Computed values

compound, space group, method, result
LaRuRhSi2, I-4m2, r2SCAN, unscreened Drude plasma energy 4.24 eV; minimum unscreened plasma energy over polarizations 3.39 eV; lowest plasmon frequency 15.33 eV; solar-weighted absorptance of an optically thick sample 49 %; fraction of daylight transmitted by a 10-nm-thick film 29 %; hyperbolic spectral bandwidth Δ(ħω) 0.00 eV
ScNi3C (scandium nickel carbide), #221, r2SCAN, unscreened Drude plasma energy 3.48 eV; lowest plasmon frequency 10.35 eV; solar-weighted absorptance of an optically thick sample 52 %; fraction of daylight transmitted by a 10-nm-thick film 33 %; interband ε2 averaged over 800–2500 nm 24
PdAuAl intermetallic, #189, r2SCAN, unscreened Drude plasma energy 5.37 eV; minimum unscreened plasma energy over polarizations 5.17 eV; plasmonic quality factor −ε1/ε2 at 633 nm 0.24; solar-weighted absorptance of an optically thick sample 38 %; fraction of daylight transmitted by a 10-nm-thick film 19 %; hyperbolic spectral bandwidth Δ(ħω) 0.00 eV
HfTi5C5 (hafnium titanium carbide), #12, r2SCAN, unscreened Drude plasma energy 3.10 eV; minimum unscreened plasma energy over polarizations 2.71 eV; lowest plasmon frequency 11.36 eV; solar-weighted absorptance of an optically thick sample 49 %; fraction of daylight transmitted by a 10-nm-thick film 30 %; hyperbolic spectral bandwidth Δ(ħω) 0.00 eV
Sc3PdAl3Ge2 (scandium palladium aluminum germanide), #189, r2SCAN, unscreened Drude plasma energy 3.05 eV; minimum unscreened plasma energy over polarizations 2.53 eV; lowest plasmon frequency 15.91 eV; solar-weighted absorptance of an optically thick sample 48 %; fraction of daylight transmitted by a 10-nm-thick film 20 %; hyperbolic spectral bandwidth Δ(ħω) 0.00 eV
ZrRuPtZn intermetallic, #216, r2SCAN, unscreened Drude plasma energy 2.45 eV; lowest plasmon frequency 14.84 eV; solar-weighted absorptance of an optically thick sample 44 %; fraction of daylight transmitted by a 10-nm-thick film 27 %; interband ε2 averaged over 800–2500 nm 46
Sr3Pa2ZrN6 (strontium protactinium zirconium nitride), #12, r2SCAN, unscreened Drude plasma energy 2.73 eV; minimum unscreened plasma energy over polarizations 2.26 eV; lowest plasmon frequency 1.68 eV; width of the transparent region above the plasmon frequency 0.00 eV; solar-weighted absorptance of an optically thick sample 69 %; fraction of daylight transmitted by a 10-nm-thick film 69 %
Ta8NbW2 intermetallic, #12, r2SCAN, unscreened Drude plasma energy 5.88 eV; minimum unscreened plasma energy over polarizations 5.64 eV; lowest plasmon frequency 22.80 eV; plasmonic quality factor −ε1/ε2 at 633 nm 0.08; solar-weighted absorptance of an optically thick sample 34 %; fraction of daylight transmitted by a 10-nm-thick film 29 %
BaNiIn4 intermetallic, #51, r2SCAN, unscreened Drude plasma energy 3.78 eV; minimum unscreened plasma energy over polarizations 3.44 eV; lowest plasmon frequency 10.96 eV; plasmonic quality factor −ε1/ε2 at 633 nm 0.26; solar-weighted absorptance of an optically thick sample 38 %; fraction of daylight transmitted by a 10-nm-thick film 21 %
La3Ni7Ga4 intermetallic, #12, r2SCAN, unscreened Drude plasma energy 3.17 eV; minimum unscreened plasma energy over polarizations 2.30 eV; lowest plasmon frequency 13.65 eV; plasmonic quality factor −ε1/ε2 at 633 nm 0.17; solar-weighted absorptance of an optically thick sample 40 %; fraction of daylight transmitted by a 10-nm-thick film 24 %
Zr2O (zirconium oxide), #162, r2SCAN, unscreened Drude plasma energy 2.55 eV; minimum unscreened plasma energy over polarizations 1.96 eV; lowest plasmon frequency 7.52 eV; solar-weighted absorptance of an optically thick sample 49 %; fraction of daylight transmitted by a 10-nm-thick film 24 %; hyperbolic spectral bandwidth Δ(ħω) 0.00 eV
CaPd3Au2 intermetallic, #191, r2SCAN, unscreened Drude plasma energy 4.57 eV; minimum unscreened plasma energy over polarizations 3.89 eV; lowest plasmon frequency 7.30 eV; plasmonic quality factor −ε1/ε2 at 633 nm 0.44; solar-weighted absorptance of an optically thick sample 39 %; fraction of daylight transmitted by a 10-nm-thick film 28 %
La2Co2Te (lanthanum cobalt telluride), #194, r2SCAN, unscreened Drude plasma energy 2.08 eV; minimum unscreened plasma energy over polarizations 1.23 eV; lowest plasmon frequency 12.79 eV; solar-weighted absorptance of an optically thick sample 57 %; fraction of daylight transmitted by a 10-nm-thick film 31 %; hyperbolic spectral bandwidth Δ(ħω) 0.26 eV
Cu3AuAl2, C2/m, r2SCAN, unscreened Drude plasma energy 6.44 eV; minimum unscreened plasma energy over polarizations 5.68 eV; lowest plasmon frequency 16.47 eV; plasmonic quality factor −ε1/ε2 at 633 nm 0.61; solar-weighted absorptance of an optically thick sample 29 %; fraction of daylight transmitted by a 10-nm-thick film 24 %
Mg6PtCu5 intermetallic, #65, r2SCAN, unscreened Drude plasma energy 7.40 eV; minimum unscreened plasma energy over polarizations 7.24 eV; lowest plasmon frequency 12.10 eV; plasmonic quality factor −ε1/ε2 at 633 nm 1.3; solar-weighted absorptance of an optically thick sample 18 %; fraction of daylight transmitted by a 10-nm-thick film 27 %
Nb12RhPt3 intermetallic, #47, r2SCAN, unscreened Drude plasma energy 2.51 eV; minimum unscreened plasma energy over polarizations 2.41 eV; lowest plasmon frequency 14.02 eV; plasmonic quality factor −ε1/ε2 at 633 nm 0.14; solar-weighted absorptance of an optically thick sample 32 %; fraction of daylight transmitted by a 10-nm-thick film 10 %
TiNbMnFe, F-43m, r2SCAN, unscreened Drude plasma energy 3.70 eV; lowest plasmon frequency 10.50 eV; solar-weighted absorptance of an optically thick sample 42 %; fraction of daylight transmitted by a 10-nm-thick film 9 %; interband ε2 averaged over 800–2500 nm 22
Fe6AlSn intermetallic, #123, r2SCAN, unscreened Drude plasma energy 5.82 eV; minimum unscreened plasma energy over polarizations 5.60 eV; plasmonic quality factor −ε1/ε2 at 633 nm 0.25; solar-weighted absorptance of an optically thick sample 38 %; fraction of daylight transmitted by a 10-nm-thick film 29 %; interband ε2 averaged over 800–2500 nm 24
Pd2Zn5 intermetallic, #15, r2SCAN, unscreened Drude plasma energy 6.63 eV; minimum unscreened plasma energy over polarizations 5.92 eV; lowest plasmon frequency 11.39 eV; plasmonic quality factor −ε1/ε2 at 633 nm 1.3; solar-weighted absorptance of an optically thick sample 26 %; fraction of daylight transmitted by a 10-nm-thick film 37 %
CuAu6Zn8 intermetallic, #148, r2SCAN, unscreened Drude plasma energy 6.84 eV; minimum unscreened plasma energy over polarizations 6.76 eV; plasmonic quality factor −ε1/ε2 at 633 nm 0.73; solar-weighted absorptance of an optically thick sample 24 %; fraction of daylight transmitted by a 10-nm-thick film 28 %; hyperbolic spectral bandwidth Δ(ħω) 0.00 eV
Y2Mg3Ru2 intermetallic, #12, r2SCAN, unscreened Drude plasma energy 3.01 eV; minimum unscreened plasma energy over polarizations 2.71 eV; lowest plasmon frequency 11.59 eV; plasmonic quality factor −ε1/ε2 at 633 nm 0.15; solar-weighted absorptance of an optically thick sample 40 %; fraction of daylight transmitted by a 10-nm-thick film 24 %
GeNb2Se6, #12, r2SCAN+rVV10, unscreened Drude plasma energy 3.02 eV; minimum unscreened plasma energy over polarizations 0.59 eV; lowest plasmon frequency 7.72 eV; solar-weighted absorptance of an optically thick sample 58 %; fraction of daylight transmitted by a 10-nm-thick film 39 %; hyperbolic spectral bandwidth Δ(ħω) 0.49 eV
CaAg3Au intermetallic, #107, r2SCAN, unscreened Drude plasma energy 5.49 eV; minimum unscreened plasma energy over polarizations 4.77 eV; lowest plasmon frequency 7.44 eV; plasmonic quality factor −ε1/ε2 at 633 nm 0.81; solar-weighted absorptance of an optically thick sample 29 %; fraction of daylight transmitted by a 10-nm-thick film 39 %
Sr2AgGaN, P21/m, r2SCAN, unscreened Drude plasma energy 3.10 eV; minimum unscreened plasma energy over polarizations 1.71 eV; lowest plasmon frequency 10.78 eV; solar-weighted absorptance of an optically thick sample 53 %; fraction of daylight transmitted by a 10-nm-thick film 57 %; hyperbolic spectral bandwidth Δ(ħω) 0.60 eV
Sr2AuGa3Ge4 (strontium gold gallium germanide), #115, r2SCAN, unscreened Drude plasma energy 5.24 eV; minimum unscreened plasma energy over polarizations 1.71 eV; lowest plasmon frequency 13.40 eV; solar-weighted absorptance of an optically thick sample 39 %; fraction of daylight transmitted by a 10-nm-thick film 20 %; hyperbolic spectral bandwidth Δ(ħω) 0.36 eV
SrMo6Te6 (strontium molybdenum telluride), #174, r2SCAN+rVV10, unscreened Drude plasma energy 1.63 eV; minimum unscreened plasma energy over polarizations 0.27 eV; lowest plasmon frequency 0.65 eV; interband threshold energy Eib 1.15 eV; width of the transparent region above the plasmon frequency 0.50 eV; solar-weighted absorptance of an optically thick sample 58 %
Y2FeZnC (yttrium iron zinc carbide), #123, r2SCAN, unscreened Drude plasma energy 2.70 eV; minimum unscreened plasma energy over polarizations 2.21 eV; lowest plasmon frequency 14.42 eV; solar-weighted absorptance of an optically thick sample 49 %; fraction of daylight transmitted by a 10-nm-thick film 23 %; hyperbolic spectral bandwidth Δ(ħω) 0.00 eV
MoPd4Pt5 intermetallic, #123, r2SCAN, unscreened Drude plasma energy 6.01 eV; minimum unscreened plasma energy over polarizations 3.74 eV; plasmonic quality factor −ε1/ε2 at 633 nm 0.89; solar-weighted absorptance of an optically thick sample 22 %; fraction of daylight transmitted by a 10-nm-thick film 17 %; hyperbolic spectral bandwidth Δ(ħω) 0.00 eV
BaCa2YAu4 intermetallic, #166, r2SCAN, unscreened Drude plasma energy 4.02 eV; minimum unscreened plasma energy over polarizations 2.72 eV; lowest plasmon frequency 10.58 eV; plasmonic quality factor −ε1/ε2 at 633 nm 0.49; solar-weighted absorptance of an optically thick sample 38 %; fraction of daylight transmitted by a 10-nm-thick film 48 %
ZrCoSn intermetallic, #189, r2SCAN, unscreened Drude plasma energy 1.78 eV; minimum unscreened plasma energy over polarizations 0.85 eV; lowest plasmon frequency 16.47 eV; solar-weighted absorptance of an optically thick sample 46 %; fraction of daylight transmitted by a 10-nm-thick film 16 %; hyperbolic spectral bandwidth Δ(ħω) 0.04 eV
YZn5 intermetallic, #191, r2SCAN, unscreened Drude plasma energy 5.37 eV; minimum unscreened plasma energy over polarizations 5.11 eV; lowest plasmon frequency 11.63 eV; solar-weighted absorptance of an optically thick sample 41 %; fraction of daylight transmitted by a 10-nm-thick film 19 %; hyperbolic spectral bandwidth Δ(ħω) 0.00 eV
YbNiSi2 (ytterbium nickel silicide), #63, r2SCAN, unscreened Drude plasma energy 4.27 eV; minimum unscreened plasma energy over polarizations 3.34 eV; lowest plasmon frequency 17.21 eV; solar-weighted absorptance of an optically thick sample 44 %; fraction of daylight transmitted by a 10-nm-thick film 36 %; hyperbolic spectral bandwidth Δ(ħω) 0.00 eV